| compound | space group | method | result |
|---|---|---|---|
| Mn$_3$TiN$_4$ | Pm-3m | r²SCAN | magnetization M 0.43 Bohr magnetons per atom |
| Ca$_2$Sn$_3$GeP$_4$ | R-3m | r²SCAN | mass per unit volume 4.42 g/cm³; ΔE vs. competing phases 29 meV per atom; atomization energy per atom 3.70 eV per atom |
| Hf$_2$W$_2$AlC$_3$ | P6$_3$/mmc | r²SCAN | volume per atom 12.8 Å³ per atom |
| Mn$_2$CoNiGe$_2$ | P2$_1$/m | r²SCAN | modulus of rigidity (G) 43 GPa; Young's modulus (Y) 116 GPa |
| RaCoAl$_4$ | Pmma | r²SCAN | enthalpy of formation -0.27 eV per atom |
| Lu$_2$S$_3$ | C2/m | r2SCAN+D4 | volume per atom 23.8 Å³ per atom |
| MgGa$_2$GeP$_4$ | I-4 | r²SCAN | ε$_∞$ (r2SCAN) 9.18 |
| AgCuSiS$_3$ | Cc | HSE06 | theoretical bandgap energy 2.61 eV |